We ran MACE-MPA-0+D3(BJ) (machine-learned potential) on N substituting for O in MgO (I4/mmm) (under +0.8% of biaxial strain in the (001) plane, 1 in 27) and found that its substitution energy E_sub is 5.01 eV.
We ran PBE on Sn substituting for Pd in L12 ScPd3 (Pm-3m) (1 in 24) (remark: doubtful: it includes the strain energy of another functional's geometry) and found that its substitution energy E_sub is -0.81 eV.
When Cl substituting for Se in NbSSe (P-3m1) (1 in 8) is calculated with PBE+D3(BJ), the substitution energy E_sub is -1.05 eV.
We ran SevenNet-l3i5 (machine-learned potential) on the Al_Cd defect in cubic Li2CdPb (Fm-3m, no. 225) (1 in 8) and found that its substitution energy E_sub is 0.54 eV.
When the Pb_Sb defect in marcasite-type RuSb2 (1 in 16) is calculated with RPBE (remark: doubtful), the substitution energy E_sub is 1.11 eV.
We ran PBEsol on the La_Sr defect in tetragonal SrPd2As2 (I4/mmm, no. 139) (1 in 5) and found that its substitution energy E_sub is -0.67 eV.
We ran r²SCAN+SOC on Sr substituting for Ba in BaPtSi3 (I4mm) (1 in 5) (remark: doubtful: it includes the strain energy of another functional's geometry) and found that its substitution energy E_sub is -0.20 eV.
When Fe substituting for Ru in Ru (Fm-3m) (1 in 27) is calculated with PBEsol, the substitution energy E_sub is 0.25 eV.
We ran PW91 on the Pb_Al defect (site 1 of 3) in trigonal InGa2Al3N6 (P3m1, no. 156) (1 in 9) (remark: doubtful: it includes the strain energy of another functional's geometry) and found that its substitution energy E_sub is 5.82 eV.
When the C_As defect in orthorhombic Nb2AsP (Imm2, no. 44) (1 in 9) is calculated with PBE, the substitution energy E_sub is 2.16 eV.
We ran PBEsol on the In_Zn defect (site 2 of 3) in trigonal Mg2HgZn3S6 (P3m1, no. 156) (1 in 9) and found that its substitution energy E_sub is 1.31 eV.
We ran PBEsol on the P_O defect (site 1 of 4) in orthorhombic ScAlTa2O8 (Imm2, no. 44) (1 in 24) (remark: doubtful: it includes the strain energy of another functional's geometry) and found that its substitution energy E_sub is 8.58 eV.
When the Al_Si defect (site 5 of 5) in triclinic SiGe (P1, no. 1) (1 in 15) is calculated with PBEsol (remark: doubtful: the k-mesh, or the interpolation on it, may be too coarse), the substitution energy E_sub is 0.34 eV.
When the Zn_Al defect (next to 2 P and 2 Sb) in monoclinic Al3PSb2 (Cm, no. 8) (1 in 15) is calculated with PET-OMat-S (machine-learned potential), the substitution energy E_sub is 0.52 eV.
We ran r2SCAN on the Ti_Zr defect (site 2 of 2) in monoclinic Zr3Ta2C5 (C2/m, no. 12) (1 in 9) and found that its substitution energy E_sub is 0.36 eV.
We ran PBE+D3(BJ) on the Pb_In defect in trigonal InGa3Te4 (P3m1, no. 156) (1 in 4) and found that its substitution energy E_sub is 0.92 eV.